| Formula | Space group | Theory | Remark | Average nearest-neighbor distance at the 4-coordinate Hg site [angstrom] |
|---|---|---|---|---|
| Hg2SeTe | Cm | DFT (r2SCAN) | - | 2.767 |
| monoclinic ordered Hg₀.₅Zn₀.₅Te | Pm, #6 | DFT (r2SCAN) | - | 2.831 |
| monoclinic Hg₂Ge₂As₃P | C2, #5 | DFT (r2SCAN) | doubtful | 2.624 |
| monoclinic Be₂ZnHg₅S₈ | C2, #5 | hybrid DFT (HSE06) | - | 2.557 |
| monoclinic Mg₂Hg₂Zn₃S₇ | Cm, #8 | DFT (r2SCAN) | - | 2.560 |
| monoclinic Hg₆Zn₄Se₂TeS₇ | Pm, #6 | DFT (r2SCAN) | - | 2.607 |
| monoclinic Cd₂Hg₃S₂Te₃ | Cm, #8 | DFT (r2SCAN) | - | 2.754 |
| monoclinic Cu₂HgGeS₂Te₂ | C2, #5 | DFT (r2SCAN) | - | 2.719 |